DFT results

- MgVO3 (Cmcm): r²SCAN+U Λ50 (r2SCAN+U phonon BTE, 300 K) 66.2 nm, 4-phonon to total scattering rate ratio τ_4ph⁻¹/τ_tot⁻¹ for heat-carrying modes (phonon BTE, r2SCAN+U, 300 K) 21.9 %, Δκ_lat/κ_lat on full isotopic enrichment of every element (r2SCAN+U, 300 K) 0.62 %
- CrGaO₆Te (P4₂nm): r²SCAN+U Λ50 (r2SCAN+U phonon BTE, 300 K) 98.6 nm, 4-phonon to total scattering rate ratio τ_4ph⁻¹/τ_tot⁻¹ for heat-carrying modes (phonon BTE, r2SCAN+U, 300 K) 3.0 %
- Fe₂O₆W (P4₂/mnm): r²SCAN+U Λ50 (r2SCAN+U phonon BTE, 300 K) 27.6 nm, 4-phonon to total scattering rate ratio τ_4ph⁻¹/τ_tot⁻¹ for heat-carrying modes (phonon BTE, r2SCAN+U, 300 K) 10.1 %, κL/κL,bulk for 50 nm grains at room temperature (r2SCAN+U) 58.9 %
- CrO₆ScSr₃ (R3̄c): r²SCAN+U Λ50 (r2SCAN+U phonon BTE, 300 K) 19.8 nm, 4-phonon to total scattering rate ratio τ_4ph⁻¹/τ_tot⁻¹ for heat-carrying modes (phonon BTE, r2SCAN+U, 300 K) 6.2 %